Computed values

When the Co$_{2}$P/ZnO(000$\bar{1}$) interface is calculated with r2SCAN with HSE06 band edges (remark: this method failed its lab check), the electron barrier is -0.06 eV. When PrCd(110) (Pm$\bar{3}$m) on top of Bi$_{2}$Sn$_{2}$O$_{7}$(110) (Fd$\bar{3}$m) is calculated with r2SCAN+rVV10 with HSE06 band edges (remark: this method failed a lab check: a barrier's change between two metals on one substrate; 4f levels left out), the electron barrier is 0.39 eV. When CrB$_{4}$(001) (Pnnm) on top of ZnAs(001) (Pbca) is calculated with r2SCAN+rVV10 with HSE06 band edges (remark: this method failed a lab check: a barrier's change between two metals on one substrate), the electron barrier is 0.48 eV and the hole barrier is 0.43 eV. When I4/mmm MoSi2(001) on F-43m BAs(100) is calculated with r2SCAN+rVV10 with HSE06 band edges (remark: this method failed a lab check: a barrier's change between two metals on one substrate), the electron barrier is 1.37 eV and the hole barrier is 0.38 eV. We ran r2SCAN+rVV10 with HSE06 band edges on NbP(001) (I4$_{1}$md) on top of Ba$_{3}$W$_{2}$O$_{9}$(11$\bar{2}$0) (R$\bar{3}$c) (remark: this method failed a lab check: a barrier's change between two metals on one substrate) and found that its electron barrier is 3.48 eV and its hole barrier is 1.44 eV. When the ZrSi/Ga$_{2}$AsSb(110) interface is calculated with r2SCAN with HSE06 band edges (remark: this method failed a lab check: a barrier's change between two contacts on one III–V crystal; this method failed a lab check: a barrier's change between two nitrides or other such compounds on Si or Ge), the electron barrier is 0.06 eV and the hole barrier is 0.36 eV. We ran r2SCAN with hybrid band edges on amorphous Ge2Nb2O9 on monolayer WSe2 (remark: a learned potential made the glass; this method failed its lab check) and found that its electron barrier is -0.094 eV. We ran r2SCAN with HSE06 band edges on Ta5Si3 on CdZnTe2(001) (remark: this method failed its lab check) and found that its electron barrier is 1.07 eV and its hole barrier is 0.40 eV. We ran r2SCAN+rVV10 with HSE06 band edges on Ti$_{3}$AlC(100) (Pm$\bar{3}$m) on top of CsPbCl$_{3}$(100) (Pm$\bar{3}$m) (remark: this method failed a lab check: a barrier's change between two metals on one substrate) and found that its electron barrier is 0.08 eV. We ran r2SCAN+rVV10 with HSE06 band edges on the Bi(0001)/Sr$_{2}$TiO$_{4}$(001) interface and found that its electron barrier is 1.26 eV. When the NbIr$_{3}$/Cd$_{2}$SeTe(001) interface is calculated with r2SCAN with HSE06 band edges (remark: this method failed its lab check), the electron barrier is 0.04 eV and the hole barrier is 1.06 eV. When monolayer PbI2 on Pt(110) is calculated with r2SCAN+rVV10 with HSE06 band edges (remark: the sheet didn't stay whole; this method failed a lab check: a barrier's change between two contacts, against spectra), the electron barrier is 0.722 eV. We ran r2SCAN+rVV10 with HSE06 band edges on Ag(111) (Fm$\bar{3}$m) on top of BiVO$_{4}$(001) (Pbcn) (remark: this method failed a lab check: a barrier's change between two metals on one substrate) and found that its electron barrier is 0.26 eV. We ran r2SCAN+rVV10 with HSE06 band edges on monolayer PbI2 on Mg(0001) (remark: this method failed a lab check: a barrier's change between two contacts, against spectra) and found that its electron barrier is -0.399 eV. We ran r2SCAN with HSE06 band edges on the ErPt$_{3}$/CdZnTe$_{2}$(110) interface (remark: this method failed its lab check; 4f levels left out) and found that its electron barrier is 0.70 eV and its hole barrier is 0.77 eV. When the monolayer MoS$_{2}$–a-Nb$_{2}$O$_{5}$ interface is calculated with r2SCAN with hybrid band edges (remark: a learned potential made the glass; this method failed its lab check), the electron barrier is 0.282 eV.